Simulation summary

Compound, Space group, Functional, Hyperbolic bandwidth [eV], Mean imaginary dielectric constant ε₂ due to interband transitions at wavelengths of 800 to 2500 nm
Ba2SrSn2As4, C2/m, r2SCAN+rVV10, 0.70, 6.3
Ti5Sn3B, P6_3/mcm, r2SCAN, 0.00, 27
Ni7AlGe2, I4/mmm, r2SCAN, 0.00, 53
ScHf5Zr6, Cmmm, r2SCAN, 0.00, 33
La2NiPd3Al4, P-4m2, r2SCAN, 0.00, 39
Y2Pd2Ge, C2/c, r2SCAN, 0.00, 36
Pt2Cu3Ga, C2/c, r2SCAN, 0.00, 23
LaNi2Zn10, Fmmm, r2SCAN, 0.00, 51